PBEsol on HSE06 geometries gives a Si dangling bond (backed by three O) (charge 0; spin moment 1 μB; 3.5 Å into the amorphous SiO2 from the interface; nearest its centre are Si at 0.0 Å, O at 1.6 Å and O at 1.6 Å) in a stack of Si(110) with an overlayer of SiO2 (model 2) (remark: atoms' shifts narrowly missed their lab check; one small model of the interface) a defect-induced initial-state ΔE_B(Si 2p) for one atom at a distance of 0.0 Å from the defect center of 0.35 eV, an initial-state ΔBE(O 1s) due to the defect (single atom, lower ΔBE of 2 site types 1.6 Å from defect center) of 0.09 eV, a defect-induced ΔE_B(O 1s) (initial state, one atom 1.6 Å from the defect center, higher of 2 distinct values there) of 0.15 eV, a defect-induced initial-state ΔE_B(O 1s) for one atom at a distance of 1.7 Å from the defect center of 0.13 eV, a defect-induced initial-state ΔE_B(Si 2p) for one atom at a distance of 3.0 Å from the defect center of 0.01 eV and an initial-state ΔBE(Si 2p) due to the defect (avg. of 2 atoms, 3.2 Å from defect center) of 0.03 eV.